According to r2SCAN+rVV10, C13H15BrF4N2 [Cc] has an electron occupation of the 2p subshell per carbon atom of 2.7, a DOS-weighted average of E − E_VBM over occupied C 2p states of -5.81 eV, an electron occupation of the 1s subshell per hydrogen atom of 0.7, a DOS-weighted average of E − E_VBM over occupied H 1s states of -5.75 eV, an electron occupation of the 2p subshell per nitrogen atom of 3.2 and a DOS-weighted average of E − E_VBM over occupied N 2p states of -5.64 eV.

According to r2SCAN+U, CuCoCrO₄ [P4₁22, no. 91] has an electron occupation of the 3d subshell per copper atom of 9.2, a DOS-weighted average of E − E_VBM over occupied Cu 3d states of -3.82 eV, an electron occupation of the 3d subshell per cobalt atom of 7.2, a DOS-weighted average of E − E_VBM over occupied Co 3d states of -2.61 eV, an electron occupation of the 3d subshell per chromium atom of 4.1 and a DOS-weighted average of E − E_VBM over occupied Cr 3d states of -2.33 eV.

According to r2SCAN, Ba₃Ca₂Ge₂N₆ [C2/c, no. 15] has an electron occupation of the 5p subshell per barium atom of 5.9, a DOS-weighted average of E − E_VBM over occupied Ba 5p states of -12.19 eV, an electron occupation of the 4s subshell per germanium atom of 1.0, a DOS-weighted average of E − E_VBM over occupied Ge 4s states of -10.05 eV, an electron occupation of the 4p subshell per germanium atom of 1.3 and a DOS-weighted average of E − E_VBM over occupied Ge 4p states of -3.31 eV.

According to r2SCAN, LaPd2Zn3 [P6/mmm] has an electron occupation of the 3d subshell per zinc atom of 10 and a barycentre of the filled part of the Zn 3d band referenced to the Fermi energy of -7.41 eV.

According to r2SCAN, La₂NiIr₄Ga₃ [P-4m2, no. 115] has an electron occupation of the 5d subshell per iridium atom of 8.1, a barycentre of the filled part of the Ir 5d band referenced to the Fermi energy of -2.53 eV, an electron occupation of the 4s subshell per gallium atom of 1.2, a barycentre of the filled part of the Ga 4s band referenced to the Fermi energy of -7.16 eV, an electron occupation of the 4p subshell per gallium atom of 2.2 and a barycentre of the filled part of the Ga 4p band referenced to the Fermi energy of -3.38 eV.

At the r2SCAN+U level, LaMo₂O₆ [P2₁, no. 4] shows an electron occupation of the 2p subshell per oxygen atom of 4.8 and a DOS-weighted average of E − E_VBM over occupied O 2p states of -3.79 eV.

At the r2SCAN level, La2Bi2Ti3O12 [Fmm2] shows an electron occupation of the 6p subshell per bismuth atom of 1.3, a DOS-weighted average of E − E_VBM over occupied Bi 6p states of -3.31 eV, an electron occupation of the 3d subshell per titanium atom of 2.0, a DOS-weighted average of E − E_VBM over occupied Ti 3d states of -3.09 eV, an electron occupation of the 2p subshell per oxygen atom of 4.9 and a DOS-weighted average of E − E_VBM over occupied O 2p states of -2.17 eV.

According to r2SCAN, BaY₄S₆ [Cmcm, no. 63] has an electron occupation of the 5p subshell per barium atom of 6.0, a barycentre of the filled part of the Ba 5p band referenced to the Fermi energy of -14.06 eV, an electron occupation of the 4d subshell per yttrium atom of 2.0, an electron occupation of the 3p subshell per sulfur atom of 4.8 and a barycentre of the filled part of the S 3p band referenced to the Fermi energy of -4.53 eV.

At the r2SCAN level, Ca₂GaGe₂ [P4/mbm, no. 127] shows an electron occupation of the 4p subshell per germanium atom of 3.4 and a barycentre of the filled part of the Ge 4p band referenced to the Fermi energy of -2.48 eV.

At the r2SCAN level, cubic struvite analogue CsMgAsO₄·6H₂O shows an electron occupation of the 4p subshell per arsenic atom of 1.2, a DOS-weighted average of E − E_VBM over occupied As 4p states of -3.67 eV, an electron occupation of the 2p subshell per oxygen atom of 5.1 and a DOS-weighted average of E − E_VBM over occupied O 2p states of -2.57 eV.

According to r2SCAN, CsRb2SiF7 [P4/mbm] has an electron occupation of the 2p subshell per fluorine atom of 5.7 and a DOS-weighted average of E − E_VBM over occupied F 2p states of -3.01 eV.

At the r2SCAN level, Sr₂NiAgP₂ [P-6m2, no. 187] shows an electron occupation of the 3d subshell per nickel atom of 9.0, a barycentre of the filled part of the Ni 3d band referenced to the Fermi energy of -1.14 eV, an electron occupation of the 4d subshell per silver atom of 9.8, a barycentre of the filled part of the Ag 4d band referenced to the Fermi energy of -5.46 eV, an electron occupation of the 3p subshell per phosphorus atom of 4.5 and a barycentre of the filled part of the P 3p band referenced to the Fermi energy of -2.67 eV.

At the r2SCAN+rVV10 level, BiInSnCl₆ [P-31c, no. 163] shows an electron occupation of the 5s subshell per tin atom of 2.0, a DOS-weighted average of E − E_VBM over occupied Sn 5s states of -5.12 eV, an electron occupation of the 5p subshell per tin atom of 1.3, an electron occupation of the 3p subshell per chlorine atom of 5.4 and a DOS-weighted average of E − E_VBM over occupied Cl 3p states of -3.25 eV.

According to r2SCAN, Zr₄Zn₂S [C2/m, no. 12] has an electron occupation of the 4d subshell per zirconium atom of 3.3, a barycentre of the filled part of the Zr 4d band referenced to the Fermi energy of -1.72 eV, an electron occupation of the 3d subshell per zinc atom of 9.9, a barycentre of the filled part of the Zn 3d band referenced to the Fermi energy of -7.10 eV, an electron occupation of the 3p subshell per sulfur atom of 4.3 and a barycentre of the filled part of the S 3p band referenced to the Fermi energy of -5.88 eV.

According to r2SCAN, Ba₂MgAl₃Sn₄ [P-4m2, no. 115] has an electron occupation of the 5p subshell per tin atom of 3.3 and a barycentre of the filled part of the Sn 5p band referenced to the Fermi energy of -2.85 eV.

At the r2SCAN level, PtGe₁₃Si₁₇P [P1, no. 1] shows an electron occupation of the 5d subshell per platinum atom of 8.9, a barycentre of the filled part of the Pt 5d band referenced to the Fermi energy of -4.14 eV, an electron occupation of the 4s subshell per germanium atom of 1.3, a barycentre of the filled part of the Ge 4s band referenced to the Fermi energy of -9.53 eV, an electron occupation of the 4p subshell per germanium atom of 2.7 and a barycentre of the filled part of the Ge 4p band referenced to the Fermi energy of -3.97 eV.

At the r2SCAN+rVV10 level, K₂BaNpTe₄ [P2/m, no. 10] shows an electron occupation of the 3p subshell per potassium atom of 6.0, a DOS-weighted average of E − E_VBM over occupied K 3p states of -13.66 eV, an electron occupation of the 5p subshell per barium atom of 6.0, a DOS-weighted average of E − E_VBM over occupied Ba 5p states of -12.59 eV, an electron occupation of the 6d subshell per neptunium atom of 2.3 and an electron occupation of the 5f subshell per neptunium atom of 4.0.

At the r2SCAN level, Co₂FeSe₄ [Cm, no. 8] shows an electron occupation of the 3d subshell per cobalt atom of 7.7, a barycentre of the filled part of the Co 3d band referenced to the Fermi energy of -1.98 eV, an electron occupation of the 3d subshell per iron atom of 6.4, a barycentre of the filled part of the Fe 3d band referenced to the Fermi energy of -3.80 eV, an electron occupation of the 4p subshell per selenium atom of 4.5 and a barycentre of the filled part of the Se 4p band referenced to the Fermi energy of -3.85 eV.

At the r2SCAN level, Ca₂ZrSnO₆ [R3, no. 146] shows an electron occupation of the 4d subshell per zirconium atom of 1.8, a DOS-weighted average of E − E_VBM over occupied Zr 4d states of -2.49 eV, an electron occupation of the 5s subshell per tin atom of 0.6, a DOS-weighted average of E − E_VBM over occupied Sn 5s states of -5.77 eV, an electron occupation of the 5p subshell per tin atom of 0.9 and a DOS-weighted average of E − E_VBM over occupied Sn 5p states of -3.32 eV.

According to r2SCAN+rVV10, AuTeO₄ [Cmmm, no. 65] has an electron occupation of the 5d subshell per gold atom of 9.0, a barycentre of the filled part of the Au 5d band referenced to the Fermi energy of -3.82 eV, an electron occupation of the 5s subshell per tellurium atom of 1.0, a barycentre of the filled part of the Te 5s band referenced to the Fermi energy of -11.43 eV, an electron occupation of the 5p subshell per tellurium atom of 1.4 and a barycentre of the filled part of the Te 5p band referenced to the Fermi energy of -7.34 eV.

According to r2SCAN, Sr2RuZnN [P4/mmm] has an electron occupation of the 4d subshell per ruthenium atom of 7.3, a barycentre of the filled part of the Ru 4d band referenced to the Fermi energy of -1.92 eV, an electron occupation of the 3d subshell per zinc atom of 10, a barycentre of the filled part of the Zn 3d band referenced to the Fermi energy of -7.41 eV, an electron occupation of the 2p subshell per nitrogen atom of 4.2 and a barycentre of the filled part of the N 2p band referenced to the Fermi energy of -4.25 eV.

At the r2SCAN+U level, Ba₂CuMoO₆ [C2, no. 5] shows an electron occupation of the 2p subshell per oxygen atom of 5.1 and a DOS-weighted average of E − E_VBM over occupied O 2p states of -2.40 eV.

According to r2SCAN, Sc3Au2Ga3 [Cmcm] has an electron occupation of the 3d subshell per scandium atom of 1.8, a barycentre of the filled part of the Sc 3d band referenced to the Fermi energy of -1.88 eV, an electron occupation of the 5d subshell per gold atom of 9.5, a barycentre of the filled part of the Au 5d band referenced to the Fermi energy of -5.46 eV, an electron occupation of the 4s subshell per gallium atom of 1.2 and a barycentre of the filled part of the Ga 4s band referenced to the Fermi energy of -6.74 eV.

According to r2SCAN, NaLiMgGe [F-43m] has an electron occupation of the 4s subshell per germanium atom of 1.7, a DOS-weighted average of E − E_VBM over occupied Ge 4s states of -8.32 eV, an electron occupation of the 4p subshell per germanium atom of 4.4 and a DOS-weighted average of E − E_VBM over occupied Ge 4p states of -2.13 eV.

At the r2SCAN+rVV10 level, MgGa₂H₂F₆ [P-3m1, no. 164] shows an electron occupation of the 2p subshell per fluorine atom of 5.7 and a DOS-weighted average of E − E_VBM over occupied F 2p states of -2.06 eV.

According to r2SCAN, La₂AlGe₃ [Pmm2, no. 25] has an electron occupation of the 5d subshell per lanthanum atom of 2.2, a barycentre of the filled part of the La 5d band referenced to the Fermi energy of -2.31 eV, an electron occupation of the 4f subshell per lanthanum atom of 0.2, a barycentre of the filled part of the La 4f band referenced to the Fermi energy of -1.56 eV, an electron occupation of the 3p subshell per aluminum atom of 2.0 and a barycentre of the filled part of the Al 3p band referenced to the Fermi energy of -3.43 eV.

According to r2SCAN, Rh₅PdGa₆ [Immm, no. 71] has an electron occupation of the 4d subshell per rhodium atom of 8.4, a barycentre of the filled part of the Rh 4d band referenced to the Fermi energy of -3.16 eV, an electron occupation of the 4d subshell per palladium atom of 9.3, a barycentre of the filled part of the Pd 4d band referenced to the Fermi energy of -4.13 eV, an electron occupation of the 4s subshell per gallium atom of 1.0 and a barycentre of the filled part of the Ga 4s band referenced to the Fermi energy of -8.20 eV.

According to r2SCAN, BiRhS [P2₁3, no. 198] has an electron occupation of the 6s subshell per bismuth atom of 1.8, a DOS-weighted average of E − E_VBM over occupied Bi 6s states of -10.81 eV, an electron occupation of the 6p subshell per bismuth atom of 2.8, a DOS-weighted average of E − E_VBM over occupied Bi 6p states of -3.16 eV, an electron occupation of the 4d subshell per rhodium atom of 8.2 and a DOS-weighted average of E − E_VBM over occupied Rh 4d states of -2.37 eV.

According to r2SCAN, ZrNiPt₂ [I4/mmm, no. 139] has an electron occupation of the 4d subshell per zirconium atom of 3.0, a barycentre of the filled part of the Zr 4d band referenced to the Fermi energy of -3.18 eV, an electron occupation of the 3d subshell per nickel atom of 8.9, a barycentre of the filled part of the Ni 3d band referenced to the Fermi energy of -1.32 eV, an electron occupation of the 5d subshell per platinum atom of 8.9 and a barycentre of the filled part of the Pt 5d band referenced to the Fermi energy of -3.65 eV.

According to r2SCAN, Mg₃Ni₄In [P4/mmm, no. 123] has an electron occupation of the 3d subshell per nickel atom of 9.1, a barycentre of the filled part of the Ni 3d band referenced to the Fermi energy of -1.81 eV, an electron occupation of the 5s subshell per indium atom of 1.4, a barycentre of the filled part of the In 5s band referenced to the Fermi energy of -6.62 eV, an electron occupation of the 5p subshell per indium atom of 3.1 and a barycentre of the filled part of the In 5p band referenced to the Fermi energy of -3.51 eV.

At the r2SCAN level, YbMn₂ [Ama2, no. 40] shows an electron occupation of the 5d subshell per ytterbium atom of 2.3, a barycentre of the filled part of the Yb 5d band referenced to the Fermi energy of -2.06 eV, an electron occupation of the 4f subshell per ytterbium atom of 13.7, a barycentre of the filled part of the Yb 4f band referenced to the Fermi energy of -0.43 eV, an electron occupation of the 3d subshell per manganese atom of 5.5 and a barycentre of the filled part of the Mn 3d band referenced to the Fermi energy of -3.43 eV.

At the r2SCAN level, V₄CP₂N [P-3m1, no. 164] shows an electron occupation of the 3d subshell per vanadium atom of 3.8, a barycentre of the filled part of the V 3d band referenced to the Fermi energy of -3.15 eV, an electron occupation of the 2p subshell per carbon atom of 3.3, a barycentre of the filled part of the C 2p band referenced to the Fermi energy of -4.71 eV, an electron occupation of the 3p subshell per phosphorus atom of 3.6 and a barycentre of the filled part of the P 3p band referenced to the Fermi energy of -4.53 eV.